Calculated properties

Li4AgInSn2 [R-3m] (+0.75% uniaxial strain along [11-20]) was studied in GGA-PBE, where its mean atomic volume equals 18.7 Å^3/atom.
Y2PCl3 [P4/mmm] ([110] axis strained by +3%, remaining dimensions unchanged) was studied in GGA-PBEsol, where its N(E) within ~0.2 eV of EF equals 0.269 states/eV per atom, its strain energy equals 7.488 meV atom⁻¹ and its uniaxial tensile stress (negative in compression) equals 3.073 GPa.
Within PET-MAD-S 1.6 (machine-learned potential), Na6AsBi [P-6m2] is found to have a mean atomic volume of 27.7 Å^3/atom.
NbMoS4 [P-3m1] ((0001) biaxial strain, ε∥ = +1.6%, ε⊥ = 0) was studied in LDA (remark: doubtful: the average over energy may be far from the value at the Fermi level itself, and can even change the other way), where its N(E) within ~0.4 eV of EF equals 0.363 states/eV per atom.
Within CHGNet 0.3.0 (machine-learned potential), fluorite silicon dioxide is found to have a relative energy vs. the P3121 polymorph of 1162 meV atom⁻¹.
Within HSE, Ga2Al3As5 [R3m] is found to have a calculated minimum direct band gap of 2.144 eV.
ordered Cr3Ga0.5Al0.5 [Pm-3] was studied in LDA (remark: doubtful: it includes the strain energy of another functional's geometry), where its formation energy from the elements equals -0.08 eV atom⁻¹.
TaWS3Se [P3m1] was studied in PBE+D3(BJ), where its N(E) within ~0.2 eV of EF equals 0.408 states/eV per atom, its unscreened plasma energy averaged over polarisation directions equals 2.311 eV, its ab-plane unscreened plasma frequency equals 2.708 eV, its intraband plasma frequency ωp (E ∥ c) equals 1.162 eV, its orientationally averaged ρλ figure of merit equals 28.71 10⁻¹⁶ Ω m² and its ab-plane ρ × λ equals 20.57 10⁻¹⁶ Ω m².